Compound	Symmetry	System	Method	Remark	Result
HfNb3C2P2	P3m1	-	BEEF-vdW	-	density of states within about 0.2 eV of the Fermi energy 0.255 states/eV per atom
Nb7Au	P4/mmm	-	PBEsol	-	density of states within about 0.2 eV of the Fermi energy 0.870 states/eV per atom; polycrystalline shear modulus in the Voigt-Reuss-Hill approximation 46.88 GPa; VRH-averaged elastic modulus E 129.9 GPa; single-crystal elastic constant C11 259.3 GPa; single-crystal elastic constant C12 150.5 GPa; single-crystal elastic constant C13 151.9 GPa
PbSi3Ge4	R3m	-0.75% biaxial strain parallel to (0001)	v2-sregTM	-	density of states within about 0.2 eV of the Fermi energy 0.144 states/eV per atom
LaTi2CoPd	I4mm	-	PBEsol	-	density of states within about 0.2 eV of the Fermi energy 0.784 states/eV per atom; polycrystalline shear modulus in the Voigt-Reuss-Hill approximation 32.13 GPa; VRH-averaged elastic modulus E 88.05 GPa; single-crystal elastic constant C11 176.5 GPa; single-crystal elastic constant C12 86.72 GPa; single-crystal elastic constant C13 89.86 GPa
IrPt3Rh4	R-3m	external pressure of 4.5 GPa	HSE06	-	density of states within about 0.2 eV of the Fermi energy 1.120 states/eV per atom
FeCd2Ag	P4/mmm	+1% biaxial strain parallel to (001)	LDA	-	density of states within about 0.2 eV of the Fermi energy 0.609 states/eV per atom; average vF 4.881 10⁵ m/s; degree of spin polarisation around EF -43.23 %; largest atomic spin magnetic moment 2.409 μ_B
PtCuAsS2	Cmc21	-	PBEsol	-	density of states within about 0.2 eV of the Fermi energy 0.099 states/eV per atom
Ta2WSiC4	P3m1	-0.8% biaxial strain parallel to (0001)	HSE06	-	density of states within about 0.2 eV of the Fermi energy 0.344 states/eV per atom; strain energy Es 1.773 meV per atom; average in-plane stress (tensile positive) -2.880 GPa
La2AuZn	Pm	-	WC	-	density of states within about 0.2 eV of the Fermi energy 1.119 states/eV per atom; average vF 2.494 10⁵ m/s
Heusler TiNi2Ga	Fm-3m	-	LDA	-	density of states within about 0.2 eV of the Fermi energy 0.812 states/eV per atom; average vF 2.781 10⁵ m/s
In4NP3	R3m	-	LDA	doubtful: the average over energy may be far from the value at the Fermi level itself, and can even change the other way	density of states within about 0.2 eV of the Fermi energy 0.068 states/eV per atom
CaYCuAg	F-43m	on the lattice of CaYAuAg	HSE06	-	density of states within about 0.2 eV of the Fermi energy 0.688 states/eV per atom; average vF 6.083 10⁵ m/s
W2SiP	P4mm	-	r2SCAN+D3(BJ)-ATM	-	density of states within about 0.2 eV of the Fermi energy 0.262 states/eV per atom; average vF 6.718 10⁵ m/s; polarization-averaged intraband plasma energy 5.203 eV; ħω_p,ab 5.117 eV; Drude ħω_p (c-axis component) 5.369 eV; product of resistivity and electron mean free path, averaged over directions 13.39 10⁻¹⁶ Ω m²
SrCuP	P63/mmc	on the lattice of BaCuP	AM05	-	density of states within about 0.2 eV of the Fermi energy 0.176 states/eV per atom
Mo3Ru	Immm	-	HSE06	-	density of states within about 0.2 eV of the Fermi energy 0.682 states/eV per atom; average vF 5.471 10⁵ m/s
Zr2Se	P-3m1	-	PBEsol	-	density of states within about 0.2 eV of the Fermi energy 0.374 states/eV per atom; average vF 3.231 10⁵ m/s
Sr2Ca	I4/mmm	-	PBEsol	doubtful: the average over energy may be far from the value at the Fermi level itself, and can even change the other way	density of states within about 0.2 eV of the Fermi energy 1.162 states/eV per atom
Mo3Rh2Co	P-6m2	external pressure of 8 GPa	mBEEF	-	density of states within about 0.2 eV of the Fermi energy 0.888 states/eV per atom; degree of spin polarisation around EF -8.69 %; largest atomic spin magnetic moment 0.943 μ_B
Sc2MgSi2	P4/mbm	-	r2SCAN+rVV10	doubtful	density of states within about 0.2 eV of the Fermi energy 0.310 states/eV per atom
HfCdZn	P4/nmm	in the unit cell of HfAgZn	revTPSS	-	density of states within about 0.2 eV of the Fermi energy 0.549 states/eV per atom
PtAlO4	Cmmm	-	HSEsol	-	density of states within about 0.2 eV of the Fermi energy 0.320 states/eV per atom
NdFe2Si2	I4/mmm	-	PBEsol	-	density of states within about 0.2 eV of the Fermi energy 1.879 states/eV per atom; degree of spin polarisation around EF 70.28 %; largest atomic spin magnetic moment 3.074 μ_B
NbMo4Si	Amm2	uniaxially strained by +1% along [001]	BEEF-vdW	-	density of states within about 0.2 eV of the Fermi energy 0.854 states/eV per atom; strain energy Es 0.956 meV per atom; longitudinal stress in uniaxial tension (+) or compression (−) 2.118 GPa
PtPbAsO6	P312	-	optB88-vdW	-	density of states within about 0.2 eV of the Fermi energy 0.399 states/eV per atom